Relaxed structures from a DFT study of these cases, among others:
- HfCl4 adsorbed on a full inhibitor layer of aniline (bound by aniline → aniline*; 3.3 per nm²) on amorphous HfO2 with 6.7 F per nm²
- the reaction HfCl4 → HfCl3* + Cl* at a full inhibitor layer of aniline (bound by aniline → aniline*; 3.3 per nm²) on amorphous HfO2 with 6.7 F per nm²
- the reaction F* + HfCl4 → Cl* + HfFCl3 at a full inhibitor layer of aniline (bound by aniline → aniline*; 3.3 per nm²) on amorphous HfO2 with 6.7 F per nm²
- the reaction [C6H7N]* + HfCl4 → [C6H7N]·HfCl4 at a full inhibitor layer of aniline (bound by aniline → aniline*; 3.3 per nm²) on amorphous HfO2 with 6.7 F per nm²
- HfCl4 adsorbed on a full inhibitor layer of aniline (bound by aniline → aniline*; 3.3 per nm²), less one molecule per cell, on amorphous HfO2 with 6.7 F per nm²
- the reaction F* + HfCl4 → Cl* + HfFCl3 at a full inhibitor layer of aniline (bound by aniline → aniline*; 3.3 per nm²), less one molecule per cell, on amorphous HfO2 with 6.7 F per nm²
- the reaction HfCl4 → HfCl3* + Cl* at a full inhibitor layer of aniline (bound by aniline → aniline*; 3.3 per nm²), less one molecule per cell, on amorphous HfO2 with 6.7 F per nm²
- the reaction HfCl4 → HfCl4* (between the inhibitors) at a full inhibitor layer of aniline (bound by aniline → aniline*; 3.3 per nm²), less one molecule per cell, on amorphous HfO2 with 6.7 F per nm²

They can include metastable forms and reference structures, such as a clean host or a free molecule. Learned potentials proposed many of the starting structures, and made any amorphous part.

A molecule (C6Cl4H7HfN), relaxed in r2SCAN+rVV10:
19
C6Cl4H7HfN
N -1.22 0.733 -0.309
C -0.335 -0.109 0.455
C 0.53 0.462 1.38
C 1.403 -0.349 2.091
C 1.416 -1.722 1.882
C 0.544 -2.285 0.959
C -0.334 -1.482 0.242
H -2.082 0.238 -0.52
H -1.485 1.549 0.234
H 0.526 1.534 1.536
H 2.075 0.099 2.813
H 2.098 -2.351 2.439
H 0.542 -3.354 0.792
H -1.008 -1.919 -0.484
Hf -0.572 1.676 -2.471
Cl 1.151 2.632 -1.222
Cl -0.443 -0.569 -3.094
Cl -2.719 2.578 -2.188
Cl -0.087 2.641 -4.536

A slab (C18Cl4F8H27Hf29N3O55), relaxed in r2SCAN+rVV10 with the first 49 atoms held:
144
Lattice="11.0452 0 0 -0.3012 10.8186 0 0 0 30" pbc="T T F"
H 3.936 6.808 6
O 4.147 7.473 6.655
H 0.503 1.544 7.021
H 2.618 3.776 7.005
O 1.034 0.885 7.479
O 1.971 3.436 7.627
H 6.892 8.544 7.691
O 1.544 9.102 7.87
O 9.528 8.735 8.066
Hf 3.057 7.979 8.209
H 4.377 10.627 8.22
O 2.018 6.307 8.3
O 4.565 9.685 8.312
O 6.901 8.257 8.61
Hf -0.088 9.996 8.559
O 10.165 4.413 8.75
Hf 2.333 1.742 8.914
O 4.261 1.958 8.916
Hf 1.026 4.792 8.981
H 6.879 6.044 8.958
O 9.872 0.572 9.287
O 6.962 5.309 9.578
O 7.571 2.533 9.751
Hf 8.725 8.243 9.782
O 1.72 0.124 9.932
Hf 5.617 9.168 10.042
O 1.548 3.061 10.13
Hf 8.717 4.309 10.109
O 3.958 7.954 10.117
Hf 5.618 2.347 10.356
O 9.403 6.454 10.389
O 10.53 9.066 10.431
O 5.564 0.263 10.567
Hf 8.797 1.012 10.78
O 7.66 9.826 10.836
O 0.983 5.385 10.872
O 5.046 4.194 10.951
O 6.887 7.56 10.973
O 9.74 2.813 11.216
Hf 6.206 5.764 11.69
O 1.466 8.172 11.661
Hf 0.733 10.249 11.7
Hf -0.152 6.857 11.828
Hf 0.517 3.438 11.92
O 7.726 4.499 11.956
O 4.279 2.079 12.061
O 6.846 1.814 12.203
Hf 3.387 7.977 12.179
O 5.192 9.052 12.168
O 9.963 0.167 12.229
O 0.996 1.485 12.338
O 4.157 6.142 12.361
Hf 5.203 0.311 12.626
O 10.317 5.063 12.636
O 2.775 10.192 12.553
Hf 4.048 3.949 12.788
O 9.396 8.103 12.833
Hf 7.388 8.729 12.773
O 2.081 4.062 13.179
O 6.792 6.872 13.405
Hf 7.38 3.216 13.617
O 5.784 4.432 13.599
O 6.674 10.463 13.588
O 0.411 9.843 13.738
Hf 10.697 1.044 13.945
O 0.403 6.898 14.01
O -0.069 3.103 14.164
O 2.932 8.136 14.225
O 8.77 1.785 14.264
O 4.392 0.261 14.485
O 3.871 2.914 14.644
Hf 10.328 5.107 14.61
O 8.307 4.722 14.733
Hf 2.253 10.105 14.681
Hf 10.077 8.599 14.834
O 7.913 8.639 14.921
O 1.499 1.137 15.015
Hf 1.904 3.142 15.069
O 6.465 2.068 15.218
Hf 7.454 6.593 15.239
Hf 7.824 0.315 15.273
O 9.505 10.538 15.253
Hf 1.947 6.843 15.452
O 1.05 4.913 15.603
O 9.457 6.749 15.608
O 3.574 5.756 15.899
Hf 4.666 1.567 15.956
F 5.713 7.578 16.027
O 1.01 8.733 16.028
F 5.865 10.765 16.516
F 3.027 10.768 16.568
F 2.903 2.625 16.837
F 6.61 5.569 16.847
H 8.219 3.57 17.033
F 3.16 8.026 17.029
N 8.514 0.955 17.446
Hf 4.644 6.351 17.376
F 1.048 6.585 17.381
C 9.172 3.311 17.481
C 9.489 1.975 17.721
H 9.836 5.344 17.702
H 8.861 0.078 17.84
Cl 9.798 8.893 17.756
C 10.071 4.298 17.869
H 7.66 1.178 17.961
H 6.777 8.204 18.238
Hf 1.209 8.413 18.206
C 10.701 1.633 18.301
N 4.782 1.853 18.332
F 4.76 4.632 18.275
H 4.542 2.845 18.426
H 10.933 0.594 18.492
C 0.228 3.964 18.489
H 3.943 1.31 18.55
C 0.543 2.63 18.69
H 0.912 4.742 18.802
H 8.39 6.481 18.764
N 6.058 7.738 18.787
H 5.44 8.465 19.133
C 5.831 1.516 19.242
H 1.476 2.352 19.162
Cl 2.055 10.363 19.288
H 6.612 3.518 19.358
Cl 3.147 6.833 19.406
H 4.905 10.305 19.361
C 5.962 0.198 19.676
C 6.731 2.487 19.675
C 7.867 6.383 19.707
C 6.651 7.026 19.893
Cl 0.189 7.615 20.217
C 7.784 2.119 20.506
C 6.715 10.66 20.505
H 9.397 5.193 20.6
C 8.432 5.662 20.749
H 8.492 2.874 20.823
H 6.82 9.635 20.846
C 7.941 0.8 20.911
C 6 6.96 21.121
H 5.055 7.47 21.265
H 8.772 0.516 21.544
C 7.779 5.571 21.972
C 6.567 6.225 22.154
H 8.22 5.008 22.785
H 6.056 6.173 23.108

A slab (C18F8H27Hf28N3O55), relaxed in r2SCAN+rVV10 with the first 49 atoms held:
139
Lattice="11.0452 0 0 -0.3012 10.8186 0 0 0 30" pbc="T T F"
H 3.936 6.808 6
O 4.147 7.473 6.655
H 0.503 1.544 7.021
H 2.618 3.776 7.005
O 1.034 0.885 7.479
O 1.971 3.436 7.627
H 6.892 8.544 7.691
O 1.544 9.102 7.87
O 9.528 8.735 8.066
Hf 3.057 7.979 8.209
H 4.377 10.627 8.22
O 2.018 6.307 8.3
O 4.565 9.685 8.312
O 6.901 8.257 8.61
Hf -0.088 9.996 8.559
O 10.165 4.413 8.75
Hf 2.333 1.742 8.914
O 4.261 1.958 8.916
Hf 1.026 4.792 8.981
H 6.879 6.044 8.958
O 9.872 0.572 9.287
O 6.962 5.309 9.578
O 7.571 2.533 9.751
Hf 8.725 8.243 9.782
O 1.72 0.124 9.932
Hf 5.617 9.168 10.042
O 1.548 3.061 10.13
Hf 8.717 4.309 10.109
O 3.958 7.954 10.117
Hf 5.618 2.347 10.356
O 9.403 6.454 10.389
O 10.53 9.066 10.431
O 5.564 0.263 10.567
Hf 8.797 1.012 10.78
O 7.66 9.826 10.836
O 0.983 5.385 10.872
O 5.046 4.194 10.951
O 6.887 7.56 10.973
O 9.74 2.813 11.216
Hf 6.206 5.764 11.69
O 1.466 8.172 11.661
Hf 0.733 10.249 11.7
Hf -0.152 6.857 11.828
Hf 0.517 3.438 11.92
O 7.726 4.499 11.956
O 4.279 2.079 12.061
O 6.846 1.814 12.203
Hf 3.387 7.977 12.179
O 5.192 9.052 12.168
O 9.958 0.181 12.255
O 0.986 1.499 12.355
O 4.181 6.148 12.364
O 10.298 5.043 12.617
O 2.778 10.188 12.569
Hf 5.156 0.31 12.652
Hf 4.041 3.953 12.821
O 9.401 8.119 12.807
Hf 7.375 8.729 12.754
O 2.054 4.106 13.192
O 6.857 6.849 13.384
Hf 7.393 3.184 13.603
O 5.787 4.393 13.64
O 6.674 10.462 13.561
O 0.422 9.891 13.722
O 0.401 6.859 13.929
Hf 10.735 1.058 13.987
O -0.048 3.139 14.238
O 2.981 8.116 14.244
O 8.804 1.77 14.301
O 4.391 0.206 14.54
O 3.809 2.783 14.584
Hf 10.3 5.118 14.6
O 8.307 4.738 14.739
Hf 10.128 8.595 14.745
Hf 2.225 10.115 14.738
O 7.88 8.659 14.923
O 1.526 1.183 15.037
O 6.473 1.954 15.125
Hf 1.915 3.281 15.116
Hf 7.826 0.266 15.245
Hf 7.483 6.6 15.232
O 9.547 10.497 15.331
O 3.374 5.294 15.41
Hf 1.909 6.856 15.386
O 9.486 6.807 15.619
F 5.483 7.154 15.742
O 0.887 5.025 15.804
O 0.933 8.606 15.874
Hf 4.676 1.613 15.967
F 5.889 10.732 16.55
F 2.994 10.734 16.648
F 5.215 3.626 16.748
F 2.816 2.669 16.881
F 6.767 5.538 16.896
Hf 4.611 5.579 16.881
H 7.859 3.451 17.219
F 3.01 7.05 17.175
H 7.169 8.79 17.297
N 8.491 0.904 17.484
C 8.857 3.3 17.614
C 9.358 2.01 17.761
H 8.892 0.058 17.881
H 9.234 5.387 17.905
H 4.96 8.222 17.88
H 7.607 1.042 17.973
C 9.631 4.383 18.004
H 9.574 8.801 17.976
C 10.654 1.806 18.218
C 7.506 8.239 18.169
H 0.008 0.798 18.286
N 4.571 1.595 18.415
N 5.239 7.415 18.432
H 3.851 0.883 18.506
H 4.145 2.512 18.537
C 10.909 4.186 18.519
C 0.378 2.899 18.605
F 3.968 4.951 18.619
C 8.838 8.262 18.567
H 0.474 5.032 18.81
C 6.571 7.509 18.902
H 1.387 2.744 18.963
H 4.563 7.258 19.171
C 5.655 1.393 19.307
H 6.158 3.479 19.383
H 5.09 10.087 19.395
C 5.991 0.108 19.728
C 6.423 2.482 19.72
C 9.241 7.577 19.707
C 6.973 6.81 20.037
H 10.28 7.591 20.011
C 8.303 6.855 20.437
C 7.524 2.276 20.541
H 6.247 6.229 20.596
C 6.792 10.73 20.55
H 8.132 3.124 20.833
H 7.054 9.725 20.86
C 7.867 0.995 20.956
H 8.61 6.31 21.322
H 8.735 0.839 21.584

A slab (C18Cl4F8H27Hf29N3O55), relaxed in r2SCAN+rVV10 with the first 49 atoms held:
144
Lattice="11.0452 0 0 -0.3012 10.8186 0 0 0 30" pbc="T T F"
H 3.936 6.808 6
O 4.147 7.473 6.655
H 0.503 1.544 7.021
H 2.618 3.776 7.005
O 1.034 0.885 7.479
O 1.971 3.436 7.627
H 6.892 8.544 7.691
O 1.544 9.102 7.87
O 9.528 8.735 8.066
Hf 3.057 7.979 8.209
H 4.377 10.627 8.22
O 2.018 6.307 8.3
O 4.565 9.685 8.312
O 6.901 8.257 8.61
Hf -0.088 9.996 8.559
O 10.165 4.413 8.75
Hf 2.333 1.742 8.914
O 4.261 1.958 8.916
Hf 1.026 4.792 8.981
H 6.879 6.044 8.958
O 9.872 0.572 9.287
O 6.962 5.309 9.578
O 7.571 2.533 9.751
Hf 8.725 8.243 9.782
O 1.72 0.124 9.932
Hf 5.617 9.168 10.042
O 1.548 3.061 10.13
Hf 8.717 4.309 10.109
O 3.958 7.954 10.117
Hf 5.618 2.347 10.356
O 9.403 6.454 10.389
O 10.53 9.066 10.431
O 5.564 0.263 10.567
Hf 8.797 1.012 10.78
O 7.66 9.826 10.836
O 0.983 5.385 10.872
O 5.046 4.194 10.951
O 6.887 7.56 10.973
O 9.74 2.813 11.216
Hf 6.206 5.764 11.69
O 1.466 8.172 11.661
Hf 0.733 10.249 11.7
Hf -0.152 6.857 11.828
Hf 0.517 3.438 11.92
O 7.726 4.499 11.956
O 4.279 2.079 12.061
O 6.846 1.814 12.203
Hf 3.387 7.977 12.179
O 5.192 9.052 12.168
O 9.967 0.167 12.232
O 1.01 1.477 12.346
O 4.179 6.151 12.356
O 10.305 5.058 12.618
O 2.813 10.192 12.563
Hf 5.156 0.321 12.675
Hf 4.044 3.969 12.799
O 9.394 8.113 12.819
Hf 7.357 8.739 12.766
O 2.065 4.087 13.172
O 6.848 6.861 13.378
Hf 7.419 3.212 13.577
O 5.803 4.416 13.604
O 6.631 10.457 13.623
O 0.415 9.849 13.706
Hf 10.717 1.032 13.958
O 0.404 6.871 13.996
O -0.066 3.096 14.143
O 2.894 8.107 14.225
O 8.797 1.758 14.268
O 4.326 0.328 14.613
O 3.848 2.898 14.593
Hf 10.321 5.105 14.597
Hf 2.258 10.081 14.641
O 8.325 4.726 14.732
Hf 10.079 8.587 14.759
O 7.906 8.647 14.924
O 1.506 1.122 15.043
O 6.53 2.064 15.141
Hf 1.901 3.155 15.063
Hf 7.505 6.596 15.223
Hf 7.839 0.308 15.29
O 9.53 10.507 15.292
O 3.45 5.523 15.548
Hf 1.904 6.778 15.496
O 9.497 6.787 15.619
O 0.945 4.872 15.692
F 5.601 7.271 15.8
O 0.962 8.738 15.939
Hf 4.786 1.77 15.99
F 6.105 0.016 16.5
F 2.86 10.184 16.734
F 2.838 2.608 16.816
H 8.086 3.33 16.795
F 5.255 3.771 16.767
F 6.862 5.627 16.945
Hf 4.717 5.733 17.001
F 3.224 7.663 17.005
N 8.419 0.77 17.536
C 8.821 3.199 17.58
H 9.175 5.302 17.846
H 8.675 10.77 17.8
Cl 0.89 6.581 17.908
Hf 1.535 9.038 17.938
C 9.131 1.927 18.046
H 7.547 0.688 18.063
H 5.707 8.141 18.107
C 9.422 4.302 18.179
N 4.596 1.688 18.348
Cl 10.157 9.156 18.329
H 3.765 1.1 18.505
H 4.264 2.639 18.509
F 3.785 5.087 18.55
N 5.354 7.323 18.598
H 7.966 7.841 18.696
Cl 1.81 0.381 19.032
H 4.457 7.59 19.026
C 10.036 1.753 19.079
C 10.324 4.131 19.224
C 5.602 1.362 19.309
H 4.842 10.088 19.274
H 10.247 0.758 19.443
C 7.612 7.234 19.522
H 6.217 3.406 19.59
C 6.269 6.893 19.613
C 5.79 0.035 19.687
C 10.642 2.856 19.662
H 10.782 4.992 19.689
C 6.375 2.371 19.877
Cl 2.681 8.333 19.979
H 9.544 7.102 20.42
H 0.308 2.712 20.466
C 8.502 6.815 20.499
C 6.462 10.536 20.627
H 4.758 5.859 20.733
C 5.808 6.119 20.674
C 7.341 2.046 20.819
H 6.603 9.504 20.923
C 7.545 0.721 21.189
H 7.947 2.836 21.245
C 6.708 5.696 21.645
C 8.053 6.04 21.563
H 8.309 0.47 21.914
H 8.747 5.712 22.327
H 6.35 5.097 22.473

A slab (C18Cl4F8H27Hf29N3O55), relaxed in r2SCAN+rVV10 with the first 49 atoms held:
144
Lattice="11.0452 0 0 -0.3012 10.8186 0 0 0 30" pbc="T T F"
H 3.936 6.808 6
O 4.147 7.473 6.655
H 0.503 1.544 7.021
H 2.618 3.776 7.005
O 1.034 0.885 7.479
O 1.971 3.436 7.627
H 6.892 8.544 7.691
O 1.544 9.102 7.87
O 9.528 8.735 8.066
Hf 3.057 7.979 8.209
H 4.377 10.627 8.22
O 2.018 6.307 8.3
O 4.565 9.685 8.312
O 6.901 8.257 8.61
Hf -0.088 9.996 8.559
O 10.165 4.413 8.75
Hf 2.333 1.742 8.914
O 4.261 1.958 8.916
Hf 1.026 4.792 8.981
H 6.879 6.044 8.958
O 9.872 0.572 9.287
O 6.962 5.309 9.578
O 7.571 2.533 9.751
Hf 8.725 8.243 9.782
O 1.72 0.124 9.932
Hf 5.617 9.168 10.042
O 1.548 3.061 10.13
Hf 8.717 4.309 10.109
O 3.958 7.954 10.117
Hf 5.618 2.347 10.356
O 9.403 6.454 10.389
O 10.53 9.066 10.431
O 5.564 0.263 10.567
Hf 8.797 1.012 10.78
O 7.66 9.826 10.836
O 0.983 5.385 10.872
O 5.046 4.194 10.951
O 6.887 7.56 10.973
O 9.74 2.813 11.216
Hf 6.206 5.764 11.69
O 1.466 8.172 11.661
Hf 0.733 10.249 11.7
Hf -0.152 6.857 11.828
Hf 0.517 3.438 11.92
O 7.726 4.499 11.956
O 4.279 2.079 12.061
O 6.846 1.814 12.203
Hf 3.387 7.977 12.179
O 5.192 9.052 12.168
O 9.965 0.172 12.238
O 1.006 1.479 12.338
O 4.184 6.154 12.358
O 10.302 5.054 12.61
O 2.816 10.192 12.568
Hf 5.157 0.324 12.68
Hf 4.048 3.969 12.805
O 9.389 8.114 12.799
Hf 7.35 8.741 12.765
O 2.067 4.098 13.172
O 6.859 6.854 13.367
Hf 7.421 3.209 13.571
O 5.805 4.418 13.611
O 6.636 10.465 13.629
O 0.414 9.855 13.705
Hf 10.733 1.039 13.964
O 0.4 6.866 13.995
O -0.049 3.106 14.153
O 2.868 8.095 14.231
O 8.809 1.771 14.274
O 4.334 0.3 14.631
O 3.855 2.861 14.575
Hf 10.317 5.11 14.591
Hf 2.257 10.086 14.643
O 8.324 4.721 14.731
Hf 10.055 8.58 14.733
O 7.897 8.637 14.911
O 1.535 1.14 15.022
O 6.533 2.062 15.134
Hf 1.919 3.2 15.07
Hf 7.496 6.581 15.216
Hf 7.846 0.324 15.296
O 9.531 10.506 15.292
O 3.393 5.385 15.488
Hf 1.915 6.751 15.511
O 9.49 6.785 15.612
O 0.904 4.893 15.739
F 5.581 7.222 15.736
O 0.884 8.726 15.929
Hf 4.791 1.768 15.99
F 6.122 0.02 16.505
H 8.289 3.335 16.632
F 2.77 10.101 16.749
F 2.852 2.646 16.813
F 5.244 3.715 16.812
F 6.829 5.626 16.943
F 3.349 7.459 16.904
Hf 4.673 5.703 16.956
N 8.422 0.815 17.558
C 8.828 3.251 17.567
H 9.3 5.349 17.699
H 9.089 0.062 17.771
Hf 1.168 9.211 17.881
Cl 0.955 6.677 18.013
H 7.582 0.556 18.08
H 5.911 7.986 18.133
C 8.956 2.018 18.184
C 9.379 4.377 18.172
N 4.468 1.479 18.338
Cl 9.802 8.969 18.334
Cl 1.122 0.688 18.387
H 3.786 0.719 18.388
H 3.929 2.325 18.518
F 3.735 5.078 18.505
N 5.327 7.297 18.6
H 4.436 7.754 18.812
H 5.268 10.015 19.099
H 7.946 7.249 19.155
C 5.449 1.312 19.371
C 9.582 1.909 19.418
C 10.036 4.267 19.39
C 5.931 0.042 19.669
H 10.487 5.142 19.839
C 5.94 6.841 19.814
Cl 2.667 8.979 19.76
H 9.667 0.937 19.888
H 5.494 3.406 19.869
C 10.124 3.033 20.02
C 7.321 6.874 19.957
C 5.877 2.417 20.103
H 4.06 6.323 20.709
C 6.519 10.687 20.724
C 5.134 6.352 20.84
H 10.634 2.939 20.972
H 6.878 9.692 20.961
C 7.9 6.439 21.142
C 6.762 2.235 21.156
H 8.976 6.485 21.255
C 7.228 0.964 21.476
H 7.089 3.098 21.723
C 5.724 5.909 22.015
C 7.105 5.956 22.175
H 7.916 0.829 22.301
H 5.097 5.533 22.815
H 7.559 5.622 23.1

A slab (C18Cl4F8H27Hf29N3O55), relaxed in r2SCAN+rVV10 with the first 49 atoms held:
144
Lattice="11.0452 0 0 -0.3012 10.8186 0 0 0 30" pbc="T T F"
H 3.936 6.808 6
O 4.147 7.473 6.655
H 0.503 1.544 7.021
H 2.618 3.776 7.005
O 1.034 0.885 7.479
O 1.971 3.436 7.627
H 6.892 8.544 7.691
O 1.544 9.102 7.87
O 9.528 8.735 8.066
Hf 3.057 7.979 8.209
H 4.377 10.627 8.22
O 2.018 6.307 8.3
O 4.565 9.685 8.312
O 6.901 8.257 8.61
Hf -0.088 9.996 8.559
O 10.165 4.413 8.75
Hf 2.333 1.742 8.914
O 4.261 1.958 8.916
Hf 1.026 4.792 8.981
H 6.879 6.044 8.958
O 9.872 0.572 9.287
O 6.962 5.309 9.578
O 7.571 2.533 9.751
Hf 8.725 8.243 9.782
O 1.72 0.124 9.932
Hf 5.617 9.168 10.042
O 1.548 3.061 10.13
Hf 8.717 4.309 10.109
O 3.958 7.954 10.117
Hf 5.618 2.347 10.356
O 9.403 6.454 10.389
O 10.53 9.066 10.431
O 5.564 0.263 10.567
Hf 8.797 1.012 10.78
O 7.66 9.826 10.836
O 0.983 5.385 10.872
O 5.046 4.194 10.951
O 6.887 7.56 10.973
O 9.74 2.813 11.216
Hf 6.206 5.764 11.69
O 1.466 8.172 11.661
Hf 0.733 10.249 11.7
Hf -0.152 6.857 11.828
Hf 0.517 3.438 11.92
O 7.726 4.499 11.956
O 4.279 2.079 12.061
O 6.846 1.814 12.203
Hf 3.387 7.977 12.179
O 5.192 9.052 12.168
O 9.967 0.173 12.239
O 1.005 1.48 12.337
O 4.184 6.154 12.359
O 10.301 5.053 12.608
O 2.82 10.193 12.568
Hf 5.157 0.323 12.68
Hf 4.048 3.968 12.805
O 9.385 8.114 12.792
Hf 7.348 8.742 12.763
O 2.068 4.102 13.175
O 6.859 6.854 13.365
Hf 7.421 3.207 13.571
O 5.805 4.416 13.613
O 6.639 10.468 13.628
O 0.415 9.856 13.704
Hf 10.738 1.042 13.966
O 0.397 6.865 13.992
O -0.045 3.11 14.158
O 2.862 8.094 14.231
O 8.814 1.775 14.273
O 4.338 0.299 14.638
O 3.857 2.862 14.579
Hf 10.314 5.11 14.589
Hf 2.257 10.089 14.639
O 8.322 4.721 14.729
Hf 10.048 8.577 14.724
O 7.894 8.635 14.908
O 1.546 1.147 15.012
O 6.538 2.064 15.142
Hf 1.922 3.212 15.078
Hf 7.491 6.578 15.213
Hf 7.852 0.325 15.297
O 9.533 10.504 15.29
O 3.381 5.369 15.498
Hf 1.911 6.75 15.513
O 9.485 6.785 15.608
O 0.894 4.901 15.748
F 5.573 7.211 15.725
O 0.86 8.715 15.925
Hf 4.792 1.772 15.99
F 6.15 0 16.505
H 8.312 3.353 16.617
F 2.736 10.083 16.739
F 2.853 2.659 16.823
F 5.226 3.7 16.855
F 6.819 5.617 16.937
F 3.352 7.454 16.889
Hf 4.668 5.702 16.961
N 8.451 0.84 17.562
C 8.815 3.284 17.573
H 9.27 5.386 17.699
H 9.157 0.119 17.753
Hf 1.098 9.222 17.866
Cl 0.965 6.692 18.037
H 7.632 0.532 18.092
H 5.94 8.002 18.086
H 4.058 0.293 18.247
Cl 0.974 0.709 18.24
C 8.931 2.058 18.205
C 9.333 4.421 18.188
N 4.432 1.242 18.279
Cl 9.744 8.931 18.336
H 3.634 1.843 18.48
F 3.733 5.139 18.531
N 5.333 7.345 18.569
H 4.444 7.823 18.73
H 7.934 7.234 19.189
C 5.386 1.329 19.349
H 5.497 10.042 19.337
C 9.945 4.329 19.43
C 9.516 1.966 19.461
H 5.118 3.445 19.609
Cl 2.659 9.105 19.708
C 6.022 0.176 19.803
C 5.9 6.947 19.825
H 9.6 0.999 19.94
H 10.369 5.214 19.886
C 5.627 2.555 19.961
C 7.278 6.945 20.002
C 10.02 3.102 20.075
H 3.984 6.55 20.704
C 6.883 0.246 20.892
C 5.055 6.56 20.862
C 6.489 2.614 21.049
H 10.492 3.022 21.047
C 7.813 6.588 21.233
H 7.059 10.159 21.25
H 8.887 6.606 21.369
C 7.109 1.463 21.522
H 6.673 3.57 21.522
C 5.6 6.198 22.085
C 6.978 6.22 22.28
H 7.778 1.519 22.372
H 4.941 5.905 22.894
H 7.397 5.948 23.242

A slab (C18Cl4F8H27Hf29N3O55), relaxed in r2SCAN+rVV10 with the first 49 atoms held:
144
Lattice="11.0452 0 0 -0.3012 10.8186 0 0 0 30" pbc="T T F"
H 3.936 6.808 6
O 4.147 7.473 6.655
H 0.503 1.544 7.021
H 2.618 3.776 7.005
O 1.034 0.885 7.479
O 1.971 3.436 7.627
H 6.892 8.544 7.691
O 1.544 9.102 7.87
O 9.528 8.735 8.066
Hf 3.057 7.979 8.209
H 4.377 10.627 8.22
O 2.018 6.307 8.3
O 4.565 9.685 8.312
O 6.901 8.257 8.61
Hf -0.088 9.996 8.559
O 10.165 4.413 8.75
Hf 2.333 1.742 8.914
O 4.261 1.958 8.916
Hf 1.026 4.792 8.981
H 6.879 6.044 8.958
O 9.872 0.572 9.287
O 6.962 5.309 9.578
O 7.571 2.533 9.751
Hf 8.725 8.243 9.782
O 1.72 0.124 9.932
Hf 5.617 9.168 10.042
O 1.548 3.061 10.13
Hf 8.717 4.309 10.109
O 3.958 7.954 10.117
Hf 5.618 2.347 10.356
O 9.403 6.454 10.389
O 10.53 9.066 10.431
O 5.564 0.263 10.567
Hf 8.797 1.012 10.78
O 7.66 9.826 10.836
O 0.983 5.385 10.872
O 5.046 4.194 10.951
O 6.887 7.56 10.973
O 9.74 2.813 11.216
Hf 6.206 5.764 11.69
O 1.466 8.172 11.661
Hf 0.733 10.249 11.7
Hf -0.152 6.857 11.828
Hf 0.517 3.438 11.92
O 7.726 4.499 11.956
O 4.279 2.079 12.061
O 6.846 1.814 12.203
Hf 3.387 7.977 12.179
O 5.192 9.052 12.168
O 9.959 0.166 12.232
O 0.993 1.486 12.339
O 4.169 6.148 12.367
O 2.791 10.187 12.546
Hf 5.197 0.321 12.643
O 10.326 5.073 12.646
Hf 4.045 3.946 12.803
O 9.396 8.107 12.817
Hf 7.366 8.728 12.76
O 2.073 4.072 13.182
O 6.817 6.864 13.394
Hf 7.394 3.202 13.61
O 5.788 4.421 13.624
O 6.671 10.454 13.578
O 0.413 9.856 13.711
Hf 10.703 1.041 13.953
O 0.418 6.903 14.026
O -0.069 3.108 14.169
O 8.788 1.771 14.264
O 2.913 8.137 14.265
O 4.379 0.316 14.496
O 3.843 2.903 14.634
Hf 10.34 5.112 14.625
O 8.326 4.737 14.718
Hf 2.27 10.131 14.658
Hf 10.078 8.606 14.756
O 7.9 8.642 14.916
O 1.491 1.137 15.013
O 6.484 2 15.134
Hf 1.897 3.144 15.08
Hf 7.507 6.594 15.226
Hf 7.822 0.301 15.267
O 9.522 10.515 15.288
Hf 1.909 6.847 15.517
O 9.493 6.796 15.618
O 1.023 4.912 15.662
O 3.503 5.649 15.771
Hf 4.705 1.624 16.005
F 5.639 7.219 15.976
O 0.954 8.834 15.983
F 5.857 10.761 16.509
F 3.024 10.674 16.57
F 2.856 2.557 16.838
F 5.317 3.656 16.814
F 6.948 5.559 16.985
H 7.96 3.538 17.114
Hf 4.83 5.576 17.113
F 2.982 7.907 17.233
F 0.812 6.759 17.335
N 8.495 0.957 17.431
C 8.946 3.356 17.521
C 9.393 2.051 17.691
H 8.917 0.109 17.816
H 9.406 5.431 17.836
C 9.756 4.41 17.933
H 7.642 1.11 17.97
Hf 1.202 8.667 18.061
C 10.658 1.8 18.195
H 5.503 8.102 18.159
H 10.991 0.781 18.326
Cl 9.858 8.956 18.256
N 4.67 1.566 18.397
C -0.038 4.164 18.495
H 3.927 0.88 18.552
H 4.264 2.481 18.598
C 0.417 2.859 18.603
H 7.847 7.249 18.595
N 5.188 7.292 18.691
H 0.582 4.984 18.825
H 1.395 2.655 19.018
Cl 3.595 4.765 19.005
H 4.259 7.507 19.052
C 5.769 1.312 19.27
H 5.095 10.025 19.342
Cl 1.823 10.618 19.303
H 6.338 3.381 19.425
C 7.452 6.99 19.568
C 6.056 0.005 19.663
C 6.574 2.362 19.71
C 6.081 6.993 19.785
Cl 1.582 7.404 20.073
H 9.388 6.695 20.432
C 7.679 2.096 20.511
C 6.859 10.566 20.464
C 8.318 6.678 20.606
H 8.31 2.917 20.83
H 7.078 9.548 20.764
C 7.983 0.791 20.88
C 5.563 6.686 21.039
H 4.491 6.698 21.198
H 8.852 0.586 21.491
C 7.809 6.357 21.86
C 6.435 6.365 22.071
H 8.484 6.113 22.671
H 6.033 6.126 23.048
